Computed values

HSE06 hybrid DFT run on CaLa2Si2 (P4/mbm), gallium incorporated on the silicon sublattice (Ga_Si), 1 in 12 finished: ΔE_sub = 0.58 eV
PET-OMAD-S (machine-learned potential) run on IrSn2 (Fm-3m), tungsten incorporated on the tin sublattice (W_Sn), 1 in 16 finished: ΔE_sub = 0.95 eV
MACE-MPA-0 (machine-learned potential) run on Au6CuIn3 (R-3), gallium incorporated on the gold sublattice (Ga_Au) (next to 5 Au, 1 Cu and 5 In), 1 in 24 finished: ΔE_sub = -0.01 eV
HSE06 hybrid DFT run on TiCo2NiSi5 (P3m1), manganese incorporated on the titanium sublattice (Mn_Ti), 1 in 4 (remark: doubtful: it includes the strain energy of another functional's geometry) finished: ΔE_sub = 1.64 eV
PET-OMat-S (machine-learned potential) run on In3GaAs3Sb (R3m), Ge substituting for Ga, 1 in 4 finished: ΔE_sub = 0.62 eV
DFT (PBEsol) run on Pb4SSe2Te (P2/m), antimony incorporated on the tellurium sublattice (Sb_Te), 1 in 4 (remark: doubtful) finished: ΔE_sub = 1.22 eV
r2SCAN meta-GGA run on Ga3Al3P5Sb (Cm), germanium incorporated on the aluminum sublattice (Ge_Al) (site 1 of 3), 1 in 9 finished: ΔE_sub = 2.32 eV
HSE06 hybrid DFT run on GeCu2O4 (C2/c), titanium incorporated on the germanium sublattice (Ti_Ge), 1 in 4 finished: ΔE_sub = -4.30 eV